Calculated properties

[ωB97M-V on a saddle from the learned potential OrbMol-v2] abstraction reaction Al(CH3)3 + F → Al(CH2)(CH3)2 + HF in the gas phase (remark: not checked against measurements; DFT didn't confirm this saddle): saddle-point electronic energy relative to the reactant asymptote on the doublet potential energy surface = -176.8 kJ mol⁻¹
[r²SCAN-D4//ωB97X-D3(BJ)] gas-phase dissociative ionization e⁻ + Cu(acac)(py) → Cu(acac) + pyridine⁺ + 2 e⁻, acac: acetylacetonato, py: pyridine (remark: not checked against measurements): thermochemical onset at 0 K = 10.37 eV
[LAK + Landauer transport] magnesium at the Σ3 (111) coherent twin boundary with a [1-10] tilt axis in fcc aluminum, substituting for Al, 2.89 solute atoms per nm² (remark: the same calculation in r2SCAN missed its lab check on pure metals' clean boundaries; the solute hardly binds there; the solute's site lies off the boundary plane; may not be converged): solute contribution to the specific grain boundary resistance = 0.020 fΩ m², area-normalized resistance = 0.154 fΩ m², mean probability of electron backscattering at the interface = 17.4 %, areal Landauer conductance = 1.133 ×10¹⁵ S/m²
[HSE06-D3(BJ)//r²SCAN+rVV10] adsorbate-free bixbyite In2O3(111), etch step *OH + *OH → *O + H2O(g) (H2O forming from OH and a neighbouring OH; once the site has reacted with 2 HBr), 1.78 nm² cell (remark: not checked against measurements; the initial surface may have a lower form; the product is barely a minimum): backward barrier from the surface-bound products = 0.01 eV
[ωB97X-D3(BJ)] gas-phase ligand exchange Cu(Me-amd) + Al(CH3)3 → Cu(CH3) + Al(Me-amd)(CH3)2, Me-amd: N,N'-dimethylacetamidinate: ΔS of reaction at 1 bar and 298 K = -29.0 J/(mol K)
[r²SCAN ΔSCF] In-Ga-Zn oxide (amorphous, 5:1:6 metal atomic ratio), Zn atom (with a share of the trapped electrons; neighbours O at 2.05, 2.13 and 2.17 Å; nearest metal Zn at 2.60 Å; 1.56 Å from the defect) at an O vacancy (charge 0; the missing O was bonded to 4 Zn; nearest metals Zn at 1.5 Å, Zn at 1.6 Å, Zn at 1.7 Å, Zn at 2.9 Å and Zn at 3.2 Å) (remark: not checked against measurements; a learned potential made the glass): ΔBE(Zn 2p) relative to the Zn mean in the defect-free film = 0.25 eV
[DFT (PBEsol)] GaN(10-10) with NH2 and H coadsorbed one per site on all first-layer Ga and N atoms respectively, band of the symmetric N-H stretch of weakly hydrogen-bonded NH2 bonded to Ga (2 modes per cell) at the reacting site before the step N-H* + SiMe3(NMe2) → N-SiMe3* + HNMe2, 1.0 nm² cell (remark: not checked against measurements; rough, from few k-points): infrared band strength per cell, summed over the two in-plane axes = 360 km/mol
[r2SCAN meta-GGA] ZrO2 in the polar orthorhombic Pca2_1 phase, (011) film at +2% biaxial strain, uniform polarization reversal with the polar and spacer layers swapping roles (remark: the same calculation in r2SCAN+rVV10 missed its lab check; real films switch at far lower fields): E_c,int from the path's maximum slope, forward direction = 9.3 MV/cm, intrinsic coercive field from the maximum slope of the switching path, backward = 9.1 MV/cm